Q: What does r2SCAN give for ordered Hf₀.₅Ti₀.₅As (P-3m1, no. 164)?
A: The occupied As 4p band center relative to the Fermi level is -3.79 eV.

Task: estimate the r2SCAN result for Ca₃In₃Mg₂ (Immm, no. 71).
Answer: mean Ca Bader volume 16.0 Å3, mean Mg Bader volume 11.4 Å3 and mean In Bader volume 46.8 Å3

Task: estimate the r2SCAN result for Ge₂IrNi₃ (Pmc2₁, no. 26).
Answer: CIE L* 77, a* value 0.00, b* value 3 and chroma in the CIE L*a*b* colour space 3

Task: estimate the GW (G0W0 from r2SCAN) result for BaGe2O5 (Cmce).
Answer: calculated electronic band gap 4.64 eV

Q: What does r2SCAN give for RuRh2Pt (I-4m2)?
A: The reflectivity for light of wavelength 450 nm is 77 %, the reflectivity for light of wavelength 550 nm is 78 %, the reflectivity for light of wavelength 633 nm is 78 % and the reflectivity for light of wavelength 650 nm is 79 %.

Q: What does r2SCAN give for RuTiZr (Cmcm, no. 63)?
A: The Im ε_inter at ħω = 3 eV is 20 and the Im ε_inter at ħω = 5 eV is 13.

Q: What does r2SCAN give for Pt₄Rh₇Ru (P-3m1, no. 164)?
A: The per-atom electron population of the occupied Ru(4d) states is 7.1, the occupied Ru 4d band center relative to the Fermi level is -3.23 eV, the per-atom electron population of the occupied Rh(4d) states is 8.1, the occupied Rh 4d band center relative to the Fermi level is -3.01 eV, the per-atom electron population of the occupied Pt(5d) states is 8.9 and the occupied Pt 5d band center relative to the Fermi level is -3.84 eV.

Q: What does HSE06 give for Bi₂Co₂O₇ (Fd-3m, no. 227)?
A: The maximum absolute local magnetic moment on O (atomic-sphere integration) is 0.21 Bohr magnetons and the maximum absolute local magnetic moment on Co (atomic-sphere integration) is 0.16 Bohr magnetons.